Cu4TeSeS2 (#82) by r2SCAN → bare plasma frequency ω<sub>pl</sub> 3.96 eV, √⟨v_F²⟩ 4.03 ×10⁵ m/s, ρλ 14.3 ×10⁻¹⁶ Ω m², ω<sub>p</sub>,min 3.87 eV, largest intraband plasma frequency 4.15 eV, ρ × λ (best axis) 13.3 ×10⁻¹⁶ Ω m²